With HSE06 ΔSCF on r²SCAN+rVV10 geometries, we obtain for a Cl atom (in Cl2Ta; bonded to Ta; accepting an H bond from O) of the adsorbed product of the step O-H* + (O)2TaCl3* → (O)3TaCl2* + HCl (earlier: TaCl5 binds at O-H and loses Cl as HCl, then the grafted group loses Cl as HCl to another O-H) on amorphous SiO2 with a surface OH density of 4.1 nm⁻² (adsorbed at a surface density of 0.69 × 10¹⁴ per cm²) (remark: not checked against measurements; one small patch, and a learned potential made the glass; the surface is metastable, as it has a lower form; the product may have lower forms) a core-level Cl 2p3/2 binding-energy shift (relative to Cl bonded to Ta in gaseous TaCl5, the mean over its unlike such atoms) of -0.98 eV. With transition-state theory on rev-vdW-DF2//r²SCAN+rVV10, we obtain for the reaction [C4H9S]* + RuCpEt(CO)2 → Et* + [C4H9S]Ru(C5H5)(CO)2 (RuCpEt(CO)2 = dicarbonyl(cyclopentadienyl)(ethyl)ruthenium) at a full inhibitor layer of butanethiol (bound by BuSH → C4H9S* + ½ H2; 5.7 per nm²) on clean ruthenium (0001) surface (1.57 nm² periodic slab, gas held at 10 Pa) (remark: not checked against measurements; from a constrained structure, not a true saddle; the final products' energy is unknown; with estimated vibrations) a log10 of the net rate per site in s⁻¹, ignoring competing reactions (150 °C) of -71.9, a log10 of the net rate per site in s⁻¹, ignoring competing reactions (250 °C) of -58.8 and a log10 of the net rate per site in s⁻¹, ignoring competing reactions (350 °C) of -49.8.